Calculated properties

With r2SCAN+U, we obtain for Hf2O5Ti (space group Pca21) a maximum local magnetic moment of 0.74 Bohr magnetons, a J_s of 0.00 T and an energy advantage of parallel spin alignment over the best alternative arrangement of -27 meV per magnetic atom. With r2SCAN+U, we obtain for Al4CuLaO24Os4Sr6 (space group P1) a maximum local magnetic moment of 1.27 Bohr magnetons, a J_s of 0.00 T and an energy advantage of parallel spin alignment over the best alternative arrangement of -80.1 meV per magnetic atom. Calculations on Fe7H4O12 (space group Cm) with r2SCAN+U+rVV10 yield a maximum local magnetic moment of 3.97 Bohr magnetons, a J_s of 0.19 T and an energy advantage of parallel spin alignment over the best alternative arrangement of -135.5 meV per magnetic atom. Calculations on AlBMnO5 (space group P21/c) with r2SCAN+U yield a maximum local magnetic moment of 2.50 Bohr magnetons, a J_s of 0.00 T and an energy advantage of parallel spin alignment over the best alternative arrangement of -5 meV per magnetic atom. With r²SCAN, we obtain for Sr3BiMn2Ti2O12 (space group Cc) a maximum local magnetic moment of 3.06 Bohr magnetons, a J_s of 0.35 T, a magnitude of the spin polarization at the Fermi level of 100 % and an energy advantage of parallel spin alignment over the best alternative arrangement of 24 meV per magnetic atom. Calculations on Cd2Fe2S10Zn5 (space group Pma2) with r2SCAN+rVV10 yield a maximum local magnetic moment of 3.44 Bohr magnetons, a J_s of 0.00 T and an energy advantage of parallel spin alignment over the best alternative arrangement of -442 meV per magnetic atom. Calculations on Au2NiO4Zr (space group C2/m) with r2SCAN+U yield a maximum local magnetic moment of 1.69 Bohr magnetons, a J_s of 0.00 T and an energy advantage of parallel spin alignment over the best alternative arrangement of -3 meV per magnetic atom. Calculations on CaNiScO4 (space group Pc) with r2SCAN+U (remark: the magnetic order is undecided) yield a maximum local magnetic moment of 1.67 Bohr magnetons, a J_s of 0.00 T and an energy advantage of parallel spin alignment over the best alternative arrangement of 0.0 meV per magnetic atom. Calculations on Fe3O4 (space group P41) with r2SCAN+U yield a maximum local magnetic moment of 3.92 Bohr magnetons, a J_s of 0.62 T and an energy advantage of parallel spin alignment over the best alternative arrangement of -201 meV per magnetic atom. In the lab, Fe3O4 (Fd-3m) shows an ordered moment of 3.82 μB (for Fe, A site, polarized neutron diffraction). In the lab, Fe3O4 (magnetite, Fd-3m) shows a saturation magnetisation of 0.6 T (saturation). With r²SCAN, we obtain for FePd2Se2 (space group Ibam) a maximum local magnetic moment of 2.75 Bohr magnetons, a J_s of 0.00 T, a magnitude of the spin polarization at the Fermi level of 0.00 % and an energy advantage of parallel spin alignment over the best alternative arrangement of -85 meV per magnetic atom. Calculations on CrISe (space group P3m1) with r2SCAN+rVV10 (remark: the magnetic order is undecided) yield a maximum local magnetic moment of 2.98 Bohr magnetons, a J_s of 0.45 T and an energy advantage of parallel spin alignment over the best alternative arrangement of 0.8 meV per magnetic atom. With r2SCAN+rVV10, we obtain for Mg9FeO10(OH)2 (space group P3m1) a maximum local magnetic moment of 2.70 Bohr magnetons, a J_s of 0.00 T and an energy advantage of parallel spin alignment over the best alternative arrangement of -201 meV per magnetic atom. Calculations on Mo2N4Ni3 (space group R-3m) with r²SCAN yield a maximum local magnetic moment of 1.47 Bohr magnetons, a J_s of 0.00 T, a magnitude of the spin polarization at the Fermi level of 0.00 % and an energy advantage of parallel spin alignment over the best alternative arrangement of -42 meV per magnetic atom. Calculations on As3Sc3Sr (space group C2/m) with r²SCAN (remark: the magnetic order is undecided) yield a maximum local magnetic moment of 0.07 Bohr magnetons, a J_s of 0.01 T, a magnitude of the spin polarization at the Fermi level of 9 % and an energy advantage of parallel spin alignment over the best alternative arrangement of 0.0 meV per magnetic atom. With HSE06, we obtain for BaMnNaO6Ta (space group F-43m) a maximum local magnetic moment of 2.57 Bohr magnetons, a J_s of 0.00 T and an energy advantage of parallel spin alignment over the best alternative arrangement of -19 meV per magnetic atom. Calculations on Ac2CoN2 (space group I4/mmm) with r²SCAN yield a maximum local magnetic moment of 1.54 Bohr magnetons, a J_s of 0.00 T and a magnitude of the spin polarization at the Fermi level of 0.00 %.